Computed values

WMoS2Se2 [P3m1]; PBE+D3(BJ); lattice constant a: 3.212 Å; lattice constant c: 12.39 Å; density: 7.528 g/cm³; mean distance to the nearest neighbour: 2.447 Å; shortest distance from S to its first shell of neighbours: 2.404 Å; longest distance from S to its first shell of neighbours: 2.412 Å